Computed values

formula & space group & system & method & remark & result \\
\hline
isolated neutral Os–Ir atom pair & - & screened-to-unscreened ratio of the internuclear potential, for the lowest state found & scalar-relativistic r²SCAN & not checked against measurements; lacks spin-orbit coupling, which matters here & ratio of the interatomic potential to the unscreened nuclear Coulomb repulsion at 1.1 Å 0.00236; ratio of the interatomic potential to the unscreened nuclear Coulomb repulsion at 1.2 Å 0.00154; ratio of the interatomic potential to the unscreened nuclear Coulomb repulsion at 1.3 Å 0.000985; ratio of the interatomic potential to the unscreened nuclear Coulomb repulsion at 1.4 Å 0.000605; ratio of the interatomic potential to the unscreened nuclear Coulomb repulsion at 1.5 Å 0.000349; ratio of the interatomic potential to the unscreened nuclear Coulomb repulsion at 1.6 Å 0.000178 \\
first intermediate in the aqueous cleavage of the Si-Si bond of SiH(SiH3)(OH)-SiH3 (a cluster model of silicon) by F⁻ with NH4⁺ & - & 3 further explicit waters, etchant at 1 mol/L, its parts already together, associative path; at this point: adduct & B3LYP-D4/C-PCM & - & Si–Si_LG distance (LG: leaving group) 2.345 Å; new Si–F bond length 2.232 Å; angle between the newly formed bond and the leaving-group bond 78 degrees \\
amorphous HfO$_{2}$ with 6.7 F atoms/nm² & - & surface Hf atom (bonded to 3 O and 3 F, and to O of the adsorbate; 2.7 Å below the adsorbate-free surface's top heavy atom) beside intact adsorbed acetic acid, surface concentration Γ = 0.84 nm⁻² & r²SCAN on r²SCAN+rVV10 geometries & one small patch, and a learned potential made the glass; the surface is metastable, as it has a lower form; at best metastable, as a reacted form is lower; a bond of the surface opens & Bader charge on Hf in the ground state 2.71 e; final-state partial charge on Hf from Bader analysis, including the charge of the core hole 2.88 e \\
the aqueous cleavage of the Ge-O bond of Ge(OH)-OGeOH (a cluster model of GeO) by HF & - & 3 further explicit waters, etchant at 1 mol/L, an alternative to the lowest path found, associative path & ωB97M-V/SMD//B3LYP-D4 & this method missed its lab check; rough, as a constrained structure stands in for a saddle & activation free energy at 25 °C (largest rise from the reactants or any earlier minimum) 32.4 kJ mol⁻¹ \\
the gas-phase dissociative ionization e⁻ + Co(acac)(C2H4) → Co(acac)⁺ + C2H4 + 2 e⁻ & - & acac: acetylacetonato & B2GP-PLYP-D3(BJ)//ωB97X-D3(BJ) & not checked against measurements; spin-contaminated & E$_{th}$ (thermochemical, 0 K) 7.92 eV \\
4H-SiC (P63mc) with Be on 6.25% of the C sites (3.0×10²¹ cm⁻³) & - & periodic array of neutral dopants, site beside 4 Si (quasi-cubic), at the undoped r2SCAN lattice, site symmetry 3m, no spin-orbit coupling & TASK on r²SCAN geometries & not checked against measurements; another form is close in energy, and other methods may prefer it; the valence band edge is ill-defined & theoretical mean energy of the third-lowest majority-spin impurity band in the gap above the valence band edge 1.49 eV; theoretical bottom of the third-lowest majority-spin impurity band in the gap (above the valence band edge) 0.83 eV; theoretical top of the third-lowest majority-spin impurity band in the gap (above the valence band edge) 2.26 eV; occupancy of the 3rd-lowest majority-spin in-gap impurity band 33 %; share on Be of the third-lowest majority-spin impurity band in the gap 29 %; share on Be's neighbors of the third-lowest majority-spin impurity band in the gap 36 % \\
an N dangling bond (backed by three Ga) with Se in place of the N near the interface of Al2SiO5 on GaN(0001) & - & 1.2 Å into the GaN from interface 2, the N face, (000-1), of GaN against Al2SiO5 & HSE06 & one site in one model & total spin magnetic moment (q = 0) 0.00 Bohr magnetons; length of the shortest bond formed by the Se atom, with Ga, charge state 0 2.340 Å; IAO atomic charge of Se for the defect in charge state 0 -0.03 e \\
alpha-quartz silicon(IV) oxide & P3$_{2}$21 & $\mathrm{Vac_{O}}$–$\mathrm{S_{O}}$ complex, charge +1, spin 1/2, about C1 symmetry, nucleus: O with 2 Si at 1.61 to 1.62 Å, 3.19 Å from the atom with the most spin & DD-PBE0 on HSE06 geometries & this charge is never the stable one & Fermi contact hyperfine coupling a$_{iso}$ of ¹⁷O -12.9 MHz; ¹⁷O anisotropic HFCC A$_{aniso}$ (A∥ = A$_{iso}$ + 2A_aniso) -1.75 MHz; e²qQ/h for ¹⁷O -5.53 MHz; ∫(ρ↑ − ρ↓) dV over the atom's Voronoi cell 0.025 electrons \\
amorphous In-Zn mixed oxide with a molar In-to-Zn ratio of 5:1 & - & O atom (bonded to 4 In; 3.95 Å from the defect) at an O vacancy holding one H (charge +1; as H on metal; the missing O was bonded to 3 In; nearest metals In at 1.9 Å, In at 2.0 Å, In at 2.1 Å, In at 3.6 Å and In at 3.7 Å) & HSE06 on r²SCAN geometries & such values missed their lab check; a learned potential made the glass; the sign means little, as η is near 1 & NQCC C_Q for ¹⁷O -2.14 MHz \\
single layer of MoS$_{2}$ & - & one impact of a neutral 50 eV Ar atom, snapshot at maximum force on the projectile, 55° off normal, 0 K slab, initial line of flight 1.18 and 1.53 Å from two outermost-layer S atoms & r²SCAN+rVV10 on r²SCAN geometries & not checked against measurements; one trajectory, not a mean & potential energy with respect to the substrate at rest and the projectile at infinite separation 10.99 eV \\
Ga$_{2}$O$_{3}$ in the amorphous phase & - & Ga atom (neighbours O at 1.80, 1.84, 1.85 and 1.94 Å; nearest metal Ga at 2.96 Å; 2.4 Å from the defect) at interstitial H (charge +1; as a hydroxyl; nearest metals Ga at 2.3 Å, Ga at 2.4 Å, Ga at 2.4 Å, Ga at 2.5 Å and Ga at 2.9 Å) & HSE06 on r²SCAN geometries & such values missed their lab check; a learned potential made the glass & ⁷¹Ga C_Q 30.9 MHz; η$_{Q}$ 0.38 \\
H-terminated Ge(110) except at the reaction site & - & reaction F* + H* → HF(g) (recombinative desorption) at two bonded surface atoms (Ge-F and Ge-H), 1.36 nm² slab cell & HSE06-D3(BJ)//r²SCAN+rVV10 with a ωB97M-V cluster correction & r2SCAN+rVV10 missed its lab check on barriers & activation barrier 2.28 eV; reverse reaction barrier relative to the adsorbed product state 0.84 eV \\
4-atom Mg cluster on the Al(111) surface & - & before reaction with the surface & r²SCAN+rVV10 & this method missed its lab check & heaped or upright form energy, taken relative to the flat-lying form 0.85 eV \\
cubic scandium sesquioxide & Ia$\bar{3}$ & interstitial W diffusion, path: the lowest for long-range travel, charge +2 & PBEsol & the supercell may bias an open shell's anisotropy; not checked against measurements & lowest principal component of the activation elastic dipole tensor, transition state minus the orientation average of the ground state (positive if the crystal expands) -15.2 eV; ΔP$_{2}$ (ΔP$_{1}$ ≤ ΔP$_{2}$ ≤ ΔP$_{3}$), principal values of the saddle-point elastic dipole minus the orientation-averaged ground-state dipole, positive = expansive -0.5 eV; largest eigenvalue of ΔP$_{ij}$ = P$_{ij}$(saddle) − ⟨P$_{ij}$(ground state)⟩ averaged over orientations (positive for lattice expansion) 6.7 eV \\
a-InGaZnO$_{4}$ obtained at a quenching rate of 270 K ps⁻¹ & - & O atom (bonded to 3 Ga; 2.89 Å from the defect) at an O vacancy with one H 3.6 Å away (charge -1; as H on metal; the missing O was bonded to 2 In and 1 Ga; the metals nearest to the vacant site are Zn at 1.5 Å, In at 1.9 Å, Zn at 2.1 Å, Zn at 2.6 Å and Ga at 3.0 Å) & HSE06 on r²SCAN geometries & such values missed their lab check; a learned potential made the glass; metals trap two of the electrons, and in HSE06 such forms are almost never as stable as charge +1; includes a lasting rearrangement of the glass; the sign means little, as η is near 1 & NQCC C_Q for ¹⁷O -4.11 MHz \\
In3AlAs4 & P-43m & Sc on In's site, an ordered alloy, with the pure elements as reservoirs & HSE06 & a hybrid suits this metal reservoir poorly; not checked against measurements & defect formation energy at mid-gap -1.25 eV; thermodynamically stable charge state at E$_{F}$ = E$_{VBM}$ + E$_{g}$/2 0.00 e; defect formation energy at the valence band maximum (q = 0) -1.25 eV \\
one adsorbed Sb atom on the bare (100) surface of TaC & - & - & transition-state theory on rev-vdW-DF2 with r²SCAN+rVV10's prefactor & the same calculation in r2SCAN+rVV10 missed its lab check on barriers & single-path hopping rate in the most favourable direction at 25 °C 0.00077 s⁻¹; single-path hopping rate in the most favourable direction at 100 °C 0.85 s⁻¹; single-path hopping rate in the most favourable direction at 250 °C 2500 s⁻¹; single-path hopping rate in the most favourable direction at 400 °C 210000 s⁻¹ \\
2H-WSe2 & P63/mmc & P on Se's site next to a vacancy of W, 2H polytype, at the measured lattice, charge -2, C1 but nearly Cs symmetry, local vibrational mode: the 2nd highest of 2 & RPBE & the ground state's spin is unsure; may depend on the cell's size and k-points; may lie within the host's longitudinal optical band & harmonic frequency ω 313 1/cm \\
hexagonal La2O3 & P-3m1 & Ge on La's site next to interstitial O, charge -1, C1 but nearly Cs symmetry, atom: the defect's O, with 1 Ge, 3 La and 7 O as neighbours & r2SCAN & the structure may be metastable in r2SCAN; the structure changed as it relaxed & single-atom spring constant k$_{max}$ along the stiffest direction with all other atoms clamped 30.5 eV/Å²; self-force constant along the middle principal axis with the rest of the lattice frozen 8.16 eV/Å²; smallest eigenvalue of the on-site force-constant matrix with all other atoms held fixed 6.47 eV/Å² \\
V substituting for W in amorphous Ni$_{55}$W$_{45}$ & - & arithmetic mean over sites & RPBE on r²SCAN geometries & not checked against measurements; a learned potential made the glass; only 1 site gave a value & energy of substitution with V and W chemical potentials taken from the bulk elements -0.29 eV \\
the gas-phase reaction Hf(CH3O)3Cp + SiH3NHSiH3 → Hf(N(SiH3)2)(CH3O)3 + CpH & - & second reactant: a molecular model of an imide bridge; surface modeled: silicon nitride & transition-state theory with Eckart tunneling on ωB97M-V//ωB97X-D3(BJ) & not checked against measurements & log10(k$_{∞}$/k$_{coll}$) at 100 °C -20.4; log10(k$_{∞}$/k$_{coll}$) at 200 °C -17.5; log10(k$_{∞}$/k$_{coll}$) at 300 °C -15.6; log10(k$_{∞}$/k$_{coll}$) at 400 °C -14.2 \\
β-trisilicon tetranitride & - & point defect $\mathrm{Hg_{Si}}$, charge +1, spin 3/2, about C1 symmetry, nucleus: Si with 4 N at 1.71 to 1.74 Å, 1.74 Å from the atom with the most spin, the higher in isotropic coupling's size of 2 such & HSE06 & the ground state is unsure; the isotropic part lacks core polarization & weakest principal silicon-29 hyperfine coupling 9.52 MHz; median-magnitude eigenvalue of A(²⁹Si) 9.80 MHz; ²⁹Si A-tensor eigenvalue of greatest magnitude 10.0 MHz \\
oxidative attack of aqueous ClO⁻ on the Ge–Si bond of the GeH(SiH$_{3}$)(OH)–SiH$_{3}$ cluster model of SiGe & - & reactants plus 3 explicit H2O, etchant conc. 1 M, multistep oxidative route & LC-ωPBE-D3(BJ)/SMD//B3LYP-D4 & this method missed its lab check; the change with temperature is unreliable; only the oxidant's O transfer was searched, and its Cl transfer may be much faster; ωB97M-V's barriers for Ge and SiGe are far above those from measured etch rates & base-10 logarithm of the per-bond Eyring rate in s⁻¹ at 80 °C and an etchant concentration of 1 mol L⁻¹ 1.4 \\
a-InGaZnO (In:Ga:Zn = 2:3:1) & - & O atom (neighbours Ga at 1.80 Å (which has 4 O), In at 2.14 Å (6 O), In at 2.14 Å (6 O)), pristine, quenched model 6 & HSE06 ΔSCF on r²SCAN geometries & not checked against measurements; a learned potential made the glass & oxygen 1s core-level binding energy minus its mean value in the film without defects -0.26 eV \\